First-principles data

We ran MACE-MPA-0 (machine-learned potential) on MgCo2 (space group Fd-3m) and found that its formation energy per atom is -0.02 eV per atom. We ran PET-OMAD-S+D3(BJ) (machine-learned potential) on SrAg2SnS4 (space group I222) (-2.4% uniaxial strain along [010]) and found that its strain energy E_s is 1.516 meV per atom and its σ (uniaxial, tension positive) is -0.932 GPa. When Na4C4P3N (space group Amm2) is calculated with PBEsol, the conduction-band effective mass is 1.08 m0. We ran HSE06 on MnYC2 (space group Cmcm, No. 63) (spin-parallel state) and found that its electronic DOS in a window of about ±0.4 eV centered on the Fermi energy is 0.143 states/eV per atom, its degree of spin polarisation around E_F is -32.97 % and its maximum atom-resolved spin moment is 2.149 Bohr magnetons. We ran HSE06 on Al2B2N3As (space group P3m1, No. 156) and found that its calculated E_g is 0.00 eV. We ran PBEsol on FeCrSr4O6 (space group C2/m, No. 12) and found that its net magnetic moment μ is 0.13 μB/atom. When SnAg2SbS4 (space group P2/m, No. 10) is calculated with r2SCAN, the ρ_calc is 5.832 g/cm3, the avg. NN distance r_NN is 2.743 Å, the lattice parameter a is 6.679 Å, the lattice constant b is 3.903 Å, the unit-cell parameter c is 6.786 Å and the β (conventional cell) is 109.8 deg. When HfCs2F4Br2 (space group C2/m, No. 12) (+2% equibiaxial strain in (001)) is calculated with r2SCAN, the maximum first-shell F–neighbour separation r_max is 1.974 Å and the ε_zz (z normal to the (001) plane) is -1.663 %. We ran PET-MAD-S 1.6 (machine-learned potential) on Sc3ZrN4 (space group Pm-3m, No. 221) (remark: without LO-TO splitting) and found that its highest-frequency Γ mode without LO–TO splitting is 502 cm^-1. When InCo7 (space group Fm-3m, No. 225) (under an applied pressure of 7.5 GPa) is calculated with PBEsol, the electronic DOS in a window of about ±0.2 eV centered on the Fermi energy is 1.503 states/eV per atom, the degree of spin polarisation around E_F is -73.45 % and the maximum atom-resolved spin moment is 1.547 Bohr magnetons. When cubic perovskite NbBaO3 (space group Pm-3m, No. 221) (-0.5% equibiaxial strain in (111)) is calculated with PBEsol, the calculated E_g is 0.00 eV. When WMoZrO8 (space group Cm, No. 8) (under an applied pressure of 12 GPa) is calculated with GW (G0W0@PBE), the calculated E_g (direct) is 4.624 eV. When ZrHfSr2P4 (space group P2/m, No. 10) (ordering with P2/m symmetry, 46% of pairs unlike) is calculated with MACE-MPA-0 (machine-learned potential), the cell volume per atom is 23.0 Å³ per atom. When ZrPbSi2O7 (space group C2, No. 5) (constrained to the CaZrSi2O7 lattice) is calculated with G0W0+BSE, the index of refraction at 589 nm (excitons included) is 1.998. We ran rMS-RPBEl on AuRuMn2Sb2 (space group P-4m2, No. 115) and found that its electronic DOS in a window of about ±0.2 eV centered on the Fermi energy is 0.588 states/eV per atom, its degree of spin polarisation around E_F is 17.99 % and its maximum atom-resolved spin moment is 3.961 Bohr magnetons. We ran PBEsol+DMFT on RhLa3Se2 (space group I4/mmm, No. 139) and found that its maximum PM-phase persistent d-shell moment is 0.000 Bohr magnetons, its maximum short-time (τ = 0) d-shell moment is 1.181 Bohr magnetons and its mass enhancement m*/m is 1.012. When HfSn3SSe7 (space group Cm, No. 8) is calculated with r2SCAN+rVV10, the isotropic shear modulus μ (Hill approximation) is 19.55 GPa, the Young's modulus (Voigt–Reuss–Hill average) is 48.85 GPa and the ν_H is 0.249. When Hg6S3SeTe2 (space group Cm, No. 8) is calculated with LDA (remark: doubtful: it includes the strain energy of another functional's geometry), the formation energy per atom is -0.17 eV per atom. When scheelite-type WBaO4 (under biaxial strain of -2.25% in the (001) plane, other dimensions fixed) is calculated with PBEsol, the calculated E_g is 4.67 eV. We ran HSE06 on Ti2CoSe4 (space group C2/m, No. 12) and found that its calculated E_g is 0.00 eV. We ran LDA on a two-dimensional crystal of PbFI (in-plane uniaxial ε = +2%, ⊥ shortest lattice translation, other dimensions kept constant) and found that its ionisation energy is 6.69 eV. When WNiCoCu (space group F-43m) is calculated with r2SCAN (remark: doubtful), the formation energy per atom is 0.14 eV per atom. We ran HISS on TlY3 (space group Pm-3m, No. 221) (remark: without LO-TO splitting) and found that its highest-frequency Γ mode without LO–TO splitting is 173 cm^-1. We ran PBEsol on Ti2BiNaO6 (space group R3, No. 146) (-1.2% equibiaxial strain in (0001)) and found that its m_h* (harmonic average over directions) is 2.117 m0, its strain energy E_s is 3.709 meV per atom and its mean in-plane stress σ_∥ (positive = tensile) is -4.094 GPa.